When a cluster of 2 tin atoms on a silanized, (101)-oriented α-cristobalite SiO₂ substrate with 2.4 trimethylsilyloxy and 2.4 OH groups per square nanometre (prior to any reaction with the substrate) is calculated with HSE06+D3(BJ)//r2SCAN+rVV10 (remark: the same calculation in r2SCAN+rVV10 missed its lab check; may include a change of the surface itself; an atom lies within the surface), the energy difference between heaped or upright and flat-lying structures (former minus latter) is -0.30 eV.
When Rh_2 on hydroxylated monoclinic HfO₂(1̄11), terminal OH density 2.3 nm⁻², bridging OH density 2.3 nm⁻² (prior to any reaction with the substrate) is calculated with DFT (PBEsol) (remark: the same calculation in r2SCAN+rVV10 missed its lab check; rests on an intact structure that is metastable against reacting with the surface), the energy difference between heaped or upright and flat-lying structures (former minus latter) is 1.34 eV.
We ran DFT (PBEsol) on monolayer MoTe₂ with an adsorbed Ta_5 cluster (prior to any reaction with the substrate) (remark: the same calculation in r2SCAN+rVV10 missed its lab check; the flat form isn't level) and found that its energy difference between heaped or upright and flat-lying structures (former minus latter) is -1.96 eV.
When the TiC(100)-supported Pt_6 cluster (bare support) (prior to any reaction with the substrate) is calculated with DFT (PBEsol) (remark: the same calculation in r2SCAN+rVV10 missed its lab check; a larger cell may hold a lower, longer shape), the energy difference between heaped or upright and flat-lying structures (former minus latter) is -0.22 eV.
We ran r2SCAN+rVV10 on 5-atom Pd cluster on the Ir(111) surface (prior to any reaction with the substrate) (remark: this method missed its lab check) and found that its energy difference between heaped or upright and flat-lying structures (former minus latter) is 1.22 eV.
We ran DFT (PBEsol) on the RuO₂(110)-supported Sb_6 cluster (bare support) (prior to any reaction with the substrate) (remark: the same calculation in r2SCAN+rVV10 missed its lab check; a larger cell may hold a lower, longer shape; the slab's magnetism may be an artefact) and found that its energy difference between heaped or upright and flat-lying structures (former minus latter) is 0.83 eV.
When the Co cluster of 2 atoms on β-Si₃N₄(101̄0) carrying 4.5 NH₂/nm² and 4.5 NH/nm² (prior to any reaction with the substrate) is calculated with r2SCAN+rVV10 (remark: this method missed its lab check; may include a change of the surface itself; an atom lies within the surface), the energy difference between heaped or upright and flat-lying structures (former minus latter) is 0.09 eV.
When Sb_3 on NH-terminated TiN(111), NH filling every site of the next N layer (prior to any reaction with the substrate) is calculated with DFT (PBEsol) (remark: the same calculation in r2SCAN+rVV10 missed its lab check; a lower flat form between the capping groups may have been missed; an idealized termination), the energy difference between heaped or upright and flat-lying structures (former minus latter) is -0.11 eV.